Calculated properties

Compound  Symmetry  Case  Method  Remark  Result
Cd4ZnS5  R3m  Cr at the Zn position (Cr(Zn))  r2SCAN with HSE06 band edges  further charges may be stable  (+/2+) thermodynamic transition level above the valence band edge 0.13 eV; (+/2+) thermodynamic transition level below the conduction band edge 2.07 eV; (0/+) thermodynamic transition level above the valence band edge 0.94 eV; (0/+) thermodynamic transition level below the conduction band edge 1.26 eV
two-layer pseudowollastonite (CaSiO3)  C2/c  Ca vacancy, site 4c at 0.25 0.25 0  HSE06  -  (−/0) thermodynamic transition level above the valence band edge 1.16 eV; (−/0) thermodynamic transition level below the conduction band edge 5.38 eV; (2−/−) thermodynamic transition level above the valence band edge 1.28 eV; (2−/−) thermodynamic transition level below the conduction band edge 5.26 eV
Sr3ScP3  P21/c  P vacancy, site 4e at 0.38 0.08 0.66  r2SCAN+rVV10 with HSE06 band edges  -  (2+/3+) thermodynamic transition level above the valence band edge 0.09 eV; (2+/3+) thermodynamic transition level below the conduction band edge 2.25 eV; (+/2+) thermodynamic transition level above the valence band edge 1.12 eV; (+/2+) thermodynamic transition level below the conduction band edge 1.23 eV; (0/+) thermodynamic transition level above the valence band edge 2.24 eV; (0/+) thermodynamic transition level below the conduction band edge 0.11 eV
rutile SnO2  P42/mnm  Pt on Sn's site  HSE06  -  (0/+) thermodynamic transition level above the valence band edge 0.77 eV; (0/+) thermodynamic transition level below the conduction band edge 2.07 eV
Li4Ca2MgSi2N6  C2/m  Li monovacancy (V(Li))  r2SCAN with HSE06 band edges  further charges may be stable  (−/0) thermodynamic transition level above the valence band edge 0.76 eV; (−/0) thermodynamic transition level below the conduction band edge 3.83 eV
La3AgO6  P2/m  Eu at the La position (Eu(La)), 2n site at (0.39, 0.5, 0.23)  DD-RSH-CAM  -  (0/+) thermodynamic transition level above the valence band edge 0.65 eV; (0/+) thermodynamic transition level below the conduction band edge 2.78 eV; (4−/0) thermodynamic transition level above the valence band edge 2.57 eV; (4−/0) thermodynamic transition level below the conduction band edge 0.86 eV
2H-molybdenum diselenide  P6_3/mmc  Se monovacancy (V(Se))  DD-RSH-CAM  The perfect crystal gains by a distortion that a defect or a carrier set off in another calculation, so it is probably unstable at 0 K, and these numbers are for the undistorted form  (−/0) thermodynamic transition level above the valence band edge 0.88 eV; (−/0) thermodynamic transition level below the conduction band edge 0.57 eV
TaO(PO4) (tantalum oxyphosphate)  Pnma  O monovacancy (V(O)), Wyckoff position 4a (0, 0, 0)  HSE06  further charges may be stable; By its imaginary polar vibration the perfect crystal would distort at 0 K, and these numbers are for the undistorted form  (0/2+) thermodynamic transition level above the valence band edge 3.90 eV; (0/2+) thermodynamic transition level below the conduction band edge 0.66 eV
Hf7ZrO16  P1  O vacancy, site 1a at 0.19 0.55 0.4  r2SCAN with HSE06 band edges  further charges may be stable  (+/2+) thermodynamic transition level above the valence band edge 3.53 eV; (+/2+) thermodynamic transition level below the conduction band edge 2.38 eV; (0/+) thermodynamic transition level above the valence band edge 4.05 eV; (0/+) thermodynamic transition level below the conduction band edge 1.86 eV
SrZn2Sb2  P-3m1  Sr monovacancy (V(Sr))  r2SCAN+rVV10 with HSE06 band edges  -  (−/0) thermodynamic transition level above the valence band edge 0.01 eV; (−/0) thermodynamic transition level below the conduction band edge 0.36 eV; (2−/−) thermodynamic transition level above the valence band edge 0.05 eV; (2−/−) thermodynamic transition level below the conduction band edge 0.33 eV
KAg5S3  P-62c  F at the S position (F(S)), Wyckoff site 6h, x = 0.09, y = 0.87, z = 0.25  r2SCAN with HSE06 band edges  -  (0/+) thermodynamic transition level above the valence band edge 1.18 eV; (0/+) thermodynamic transition level below the conduction band edge 0.03 eV
orthorhombic Bi2Se3  Pnma  Se on Bi's site, site 4c at 0.01 0.25 0.17  DD-RSH-CAM  -  (−/+) thermodynamic transition level above the valence band edge 0.72 eV; (−/+) thermodynamic transition level below the conduction band edge 0.75 eV
olivine-type Ca2SiSe4  -  Co at the Ca position (Co(Ca)), Wyckoff position 4a (0, 0, 0)  HSE06  -  (0/+) thermodynamic transition level above the valence band edge 0.27 eV; (0/+) thermodynamic transition level below the conduction band edge 3.19 eV; (−/0) thermodynamic transition level above the valence band edge 2.71 eV; (−/0) thermodynamic transition level below the conduction band edge 0.74 eV
CsSm(CO3)2  C2/c  Sm-on-Cs antisite defect (Sm(Cs))  HSE06  further charges may be stable; 4f levels left out  (0/2+) thermodynamic transition level above the valence band edge 3.88 eV; (0/2+) thermodynamic transition level below the conduction band edge 2.17 eV
Pb2ZrTiO6 (PZT 50/50)  R3m  Co at the Ti position (Co(Ti))  r2SCAN with HSE06 band edges  further charges may be stable  (0/+) thermodynamic transition level above the valence band edge 0.53 eV; (0/+) thermodynamic transition level below the conduction band edge 3.35 eV; (−/0) thermodynamic transition level above the valence band edge 0.88 eV; (−/0) thermodynamic transition level below the conduction band edge 3.01 eV; (2−/−) thermodynamic transition level above the valence band edge 1.99 eV; (2−/−) thermodynamic transition level below the conduction band edge 1.90 eV
hexagonal germanium dioxide  -  Ge monovacancy complexed with P at the Ge position (V(Ge)–P(Ge))  r²SCAN  the host may rearrange around P_Ge–v_Ge(0); P_Ge–v_Ge can rearrange into a lower defect  (−/0) thermodynamic transition level above the valence band edge 2.32 eV